Computed values

Task: estimate the DFT (PBE) result for Hf(Y) in YSc2AlN4 [P2/m] (sublattice concentration 1/4).
Answer: unit cell dimension a 5.524 Å, lattice parameter b 3.190 Å, lattice parameter c 5.554 Å, avg. dopant–NN distance (6 neighbors) 2.212 Å and relative change in mean atomic volume -2.008 %

Q: What does DFT (PBEsol) give for Bi2P2Te3 [C2/m]?
A: The unit cell dimension a is 7.083 Å, the lattice parameter b is 4.105 Å, the lattice parameter c is 13.18 Å, the volumetric mass density is 7.597 g/cm3, the mean nearest-neighbour (NN) spacing is 2.876 Å and the average distance between Te and its 3 nearest neighbours is 2.815 Å.

Task: estimate the DFT (PBEsol) result for Pb(In) (site 1 of 2) in InGaPSb [Pm] (sublattice concentration 1/8).
Answer: unit cell dimension a 5.999 Å, lattice parameter b 4.231 Å, lattice parameter c 8.544 Å, avg. dopant–NN distance (4 neighbors) 2.800 Å and relative change in mean atomic volume 1.097 %

Task: estimate the r2SCAN meta-GGA result for V substituting for Ta (next to 2 Ta and 6 W) in TaW [P2/m] (1 in 16).
Answer: unit cell dimension a 2.802 Å, lattice parameter b 4.558 Å, lattice parameter c 10.48 Å, avg. dopant–NN distance (8 neighbors) 2.745 Å and relative change in mean atomic volume -0.791 %

Task: estimate the DFT (PBE) result for Pb(Ga) in Ga [Cmce] (+2.4% equibiaxial strain parallel to (100), Pb doping level 6.25%).
Answer: unit cell dimension a 4.715 Å, lattice parameter b 7.944 Å, lattice parameter c 4.685 Å, avg. dopant–NN distance (7 neighbors) 3.006 Å and relative change in mean atomic volume 4.635 %

Task: estimate the DFT (PBEsol) result for WGeSi [Cmmm].
Answer: unit cell dimension a 4.610 Å, lattice parameter b 8.006 Å, lattice parameter c 4.608 Å, volumetric mass density 11.11 g/cm3, mean nearest-neighbour (NN) spacing 2.631 Å and minimum atomic pair distance r_min 2.589 Å

Q: What does DFT (PBEsol) give for S(N) (next to 2 Hf, 1 Ti and 3 Zr) in HfZr2TiN4 [P2/m] (sublattice concentration 1/16)?
A: The unit cell dimension a is 5.498 Å, the lattice parameter b is 3.192 Å, the lattice parameter c is 5.524 Å, the avg. dopant–NN distance (6 neighbors) is 2.423 Å and the relative change in mean atomic volume is 3.085 %.

Task: estimate the DFT (PBEsol) result for Pb(Ge) in W2MoGeSi5 [P1] (sublattice concentration 1/4).
Answer: unit cell dimension a 4.582 Å, lattice parameter b 4.575 Å, lattice parameter c 6.481 Å, avg. dopant–NN distance (10 neighbors) 2.740 Å and relative change in mean atomic volume 2.036 %

Task: estimate the DFT (PBE) result for Sn(Al) (site 1 of 2) in beta-AlF3 (sublattice concentration 1/6).
Answer: unit cell dimension a 7.174 Å, lattice parameter b 12.48 Å, lattice parameter c 7.436 Å, avg. dopant–NN distance (6 neighbors) 2.140 Å and relative change in mean atomic volume 6.186 %

Q: What does DFT (PBE) give for HfTiH4 [R-3m]?
A: The unit cell dimension a is 3.303 Å, the lattice parameter c is 15.38 Å, the volumetric mass density is 7.899 g/cm3, the mean nearest-neighbour (NN) spacing is 1.947 Å and the minimum atomic pair distance r_min is 1.899 Å.

Task: estimate the PBE+D3(BJ) result for HfSSe [P3m1].
Answer: unit cell dimension a 3.662 Å and lattice parameter c 17.74 Å

Q: What does PBE+D3(BJ) give for ZrSnS2Te2 [P3m1]?
A: The unit cell dimension a is 3.829 Å and the lattice parameter c is 12.35 Å.

Task: estimate the PBE+D3(BJ) result for BiBr3 [C2/m].
Answer: unit cell dimension a 7.141 Å, lattice parameter b 12.37 Å, lattice parameter c 6.832 Å, volumetric mass density 5.259 g/cm3, mean nearest-neighbour (NN) spacing 2.884 Å and cell angle beta (conventional cell) 110.1 degrees
Experimentally, BiBr3 (P21/c) has a density of 5.7 g/cm³ (298 K).

Q: What does DFT (PBE) give for ScTaGe4 [F222]?
A: The unit cell dimension a is 5.180 Å, the lattice parameter b is 8.841 Å, the lattice parameter c is 9.029 Å, the volumetric mass density is 8.295 g/cm3, the mean nearest-neighbour (NN) spacing is 2.698 Å and the minimum atomic pair distance r_min is 2.691 Å.

Task: estimate the r2SCAN meta-GGA result for Al substituting for Ge in A15 Nb3Ge [Pm-3n] (1 in 8).
Answer: unit cell dimension a 5.149 Å, avg. dopant–NN distance (12 neighbors) 2.896 Å and relative change in mean atomic volume 0.278 %

Task: estimate the DFT (PBEsol) result for PbGeSSe [Pmn2_1].
Answer: unit cell dimension a 4.024 Å, lattice parameter b 11.55 Å, lattice parameter c 4.111 Å, volumetric mass density 6.795 g/cm3, mean nearest-neighbour (NN) spacing 2.687 Å and minimum atomic pair distance r_min 2.618 Å

Task: estimate the DFT (PBE) result for AuFeSe2 [R3m].
Answer: unit cell dimension a 4.115 Å, lattice parameter c 19.84 Å, volumetric mass density 7.036 g/cm3, mean nearest-neighbour (NN) spacing 2.431 Å and minimum atomic pair distance r_min 2.337 Å

Task: estimate the DFT (PBEsol) result for Be3Ti [C2/m].
Answer: unit cell dimension a 7.697 Å, lattice parameter b 4.444 Å and lattice parameter c 7.487 Å

Task: estimate the PBE+D3(BJ) result for 2H-MoS2 [P63/mmc] (under +1.5% of biaxial strain in the (0001) plane).
Answer: unit cell dimension a 3.195 Å and lattice parameter c 12.01 Å
In the lab, unstrained MoS2 (hexagonal P63/mmc) shows a = 3.15, c = 12.39 Å.

Q: What does DFT (PBEsol) give for Sc6InN7 [R-3m]?
A: The unit cell dimension a is 3.188 Å and the lattice parameter c is 54.35 Å.

Task: estimate the DFT (PBEsol) result for Cu(Ni) in NiCo2S4 [I4_1/amd] (sublattice concentration 1/4).
Answer: unit cell dimension a 6.521 Å, lattice parameter c 9.236 Å, avg. dopant–NN distance (4 neighbors) 2.205 Å and relative change in mean atomic volume 1.067 %

Q: What does PBE+D3(BJ) give for NbSnS2Se2 [P2/m]?
A: The unit cell dimension a is 5.781 Å, the lattice parameter b is 3.581 Å, the lattice parameter c is 6.535 Å, the volumetric mass density is 5.324 g/cm3, the cell angle beta (conventional cell) is 90.31 degrees and the average layer-to-layer distance is 5.781 Å.

Task: estimate the r2SCAN meta-GGA result for TaNb3AsP3 [Cm].
Answer: unit cell dimension a 11.99 Å, lattice parameter b 3.355 Å and lattice parameter c 6.755 Å

Task: estimate the DFT (PBE) result for Hf substituting for Zr in ZrTiC2 [R-3m] (1 in 7).
Answer: unit cell dimension a 3.208 Å, lattice parameter c 15.62 Å, avg. dopant–NN distance (6 neighbors) 2.299 Å and relative change in mean atomic volume -0.315 %